Computed values

monoclinic AlCeTlSe₄ in P2₁/m, no. 11 by r2SCAN+rVV10 -> Al 3p electron count per atom (filled states) 1.7, Se 4p electron count per atom (filled states) 4.5, barycentre of the filled part of the Se 4p band referenced to the valence band edge Ev -2.23 eV
tetragonal InNi₃Te₂ in I4/mmm, no. 139 by r2SCAN -> Ni 3d PDOS at EF (states/eV/Ni atom) 0.52, In 5s PDOS at EF (states/eV/In atom) 0.096, In 5p PDOS at EF (states/eV/In atom) 0.23, Te 5s PDOS at EF (states/eV/Te atom) 0.030, Te 5p PDOS at EF (states/eV/Te atom) 0.35